Computed values

Cu atom inserted into amorphous Sc₂O₃, charge +1, mean over cells; PBEsol on r2SCAN geometries (remark: not checked against measurements; a learned potential made the glass); overall barrier to travel 10 Å from the most stable position 1.29 eV
Al(CH₃)BrCl_ads → Al(CH₃)Cl_ads + Br_ads on aluminum-terminated Al₃Ta(110); rev-vdW-DF2 (remark: this method missed its lab check); E_TS − E_IS, with the adsorbed reactant as initial state 0.43 eV; transition-state energy relative to the gas-phase reactant -1.62 eV
H-terminated Si(100)-(2×1), one H per dimer atom, etch step H2O2(g) → H2O (near the surface, with no covalent bond to it) + O (on the site's own Si and its neighbour Si), with the surface's Si-Si (the named bond) parted (the first reaction of H2O2 near the Si-Si dimer bond of (*O)(*Si)(*SiH)SiH; O inserted in one of its back bonds), 1.18 nm² cell; transition-state theory on HSE06-D3(BJ)//r2SCAN+rVV10 (remark: r2SCAN+rVV10 missed its lab check on barriers; another bond may react more easily); log10 of the reaction rate per free site (s⁻¹) from the gas at 1 Torr and 25 °C -8.3; log10 of the reaction rate per free site (s⁻¹) from the gas at 1 Torr and 250 °C -3.7; log10 of the reaction rate per free site (s⁻¹) from the gas at 1 Torr and 600 °C -1.1; log10 of the first-order rate constant in s⁻¹ for reaction of the adsorbed reactant at 25 °C -2.2; log10 of the first-order rate constant in s⁻¹ for reaction of the adsorbed reactant at 250 °C 4.0; log10 of the first-order rate constant in s⁻¹ for reaction of the adsorbed reactant at 600 °C 7.3
InF₃(011̄2) surface, reaction In* + 3 F* → In vacancy + InF3(g) at a top In atom (originally bonded to 6 F), 1.17 nm² cell; rev-vdW-DF2//r2SCAN+rVV10 (remark: not checked against measurements); energy cost of releasing the etch product from the surface into the gas phase 4.30 eV